DFT results

* La5Sn3S [P63/mcm]: r2SCAN meta-GGA C11 119 GPa, C12 37.6 GPa, C13 34.8 GPa, C33 76.1 GPa, C44 29.9 GPa
* SrNi2Cu4 [I4/mmm]: r2SCAN meta-GGA reflectance at 450 nm 53 %, reflectance at 550 nm 57 %, reflectance at 633 nm 59 %, reflectance at 650 nm 59 %